First-principles data

Calculations on HCHO* dissociation into HCO* + H* on the Ru(0001) surface at an acac coverage of 2.5 nm⁻² (1.59 nm² cell, acac: acetylacetonate) with rev-vdW-DF2 (remark: this method missed its lab check on clean surfaces' barriers; an adsorbed state may be short-lived) yield an ETS − E(separately adsorbed products) of 0.84 eV. Calculations on the surface reaction Si2H6_ad → SiH3SiH2_ad + H_ad on Si-terminated MoSi2(112) (tetragonal phase) in the presence of 6.5 coadsorbed Br per nm² (1.24 nm² cell) with optB88-vdW//rev-vdW-DF2 (remark: the same calculation in rev-vdW-DF2 missed its lab check on clean surfaces' barriers; the surface itself rearranges; the layer rearranges into a higher form than its reference, and a lower one may exist; the layer has a lower arrangement that the search missed) yield an ETS − E(separately adsorbed products) of 0.97 eV. With RPBE//rev-vdW-DF2, we obtain for the reaction Si3H8* → SiH3SiH2* + SiH3* on Ru/Si-terminated CsCl-type RuSi(110) precovered with 6.2 CO per nm² (0.97 nm² cell) (remark: the barrier may be too high, as the path starts above the reactants' lowest state; the saddle has no imaginary mode on a rigid slab; the surface itself rearranges) an ETS − E(separately adsorbed products) of 2.02 eV and a transition-state energy relative to the gas-phase reactant of 1.59 eV. With optB88-vdW//rev-vdW-DF2, we obtain for the reaction Si2H6* → 2 SiH3* on Rh(211) precovered with 1.7 hfac per nm² (1.78 nm² cell, hfac: hexafluoroacetylacetonate) (remark: the same calculation in rev-vdW-DF2 missed its lab check on clean surfaces' barriers; an adsorbed state may be short-lived; the layer has a lower arrangement that the search missed; the layer rearranges into a higher form than its reference, and a lower one may exist; the search may have missed a lower arrangement of the layer; the path may rise further; only an estimate, as no saddle converged) an ETS − E(separately adsorbed products) of 4.53 eV. With optB88-vdW//rev-vdW-DF2, we obtain for the reaction NH3* + F* → NH2* + HF* on Ir(211) precovered with 12.8 F per nm² (1.09 nm² cell) (remark: the same calculation in rev-vdW-DF2 missed its lab check on clean surfaces' barriers; the layer rearranges into a higher form than its reference, and a lower one may exist; an adsorbed state may be short-lived) an ETS − E(separately adsorbed products) of 0.71 eV. With RPBE//rev-vdW-DF2, we obtain for the reaction SiHCl3* → SiHCl2* + Cl* on Co/Si-terminated CoSi(100) precovered with 8.5 Cl per nm² (1.17 nm² cell) (remark: the surface itself rearranges; the layer rearranges into a higher form than its reference, and a lower one may exist; the saddle has no imaginary mode on a rigid slab) an ETS − E(separately adsorbed products) of 0.80 eV. Calculations on the reaction Si2H6* + F* → SiH3SiH2* + HF* on Si-terminated IrSi(011) (axes b < a < c) precovered with 5.1 F per nm² (1.57 nm² cell) with rev-vdW-DF2 (remark: this method missed its lab check on clean surfaces' barriers; a bond is so stretched that an adsorbate may be little more than its pieces; the barrier may be too high, as the path starts above the reactants' lowest state; the saddle has no imaginary mode on a rigid slab; DFT didn't follow the whole path) yield an ETS − E(separately adsorbed products) of 2.21 eV.